bare Ru(0001), reaction SiMe2Cl2 → SiC2H6* + Cl* + Cl* (SiMe2Cl2 = dichlorodimethylsilane), 1.01 nm² cell / RPBE//r²SCAN+rVV10 (remark: not checked against measurements) / energy of the adsorbed products relative to the separated reactants, with surface annealing: -1.15 eV
reaction MoCp(NO)* → Mo(NO)* + (Cp)* on Mo(110) / r²SCAN+rVV10//rev-vdW-DF2 (remark: this method puts whole depositions too far uphill; a ligand is bound by another atom than usual) / reaction energy with each species adsorbed separately: 0.18 eV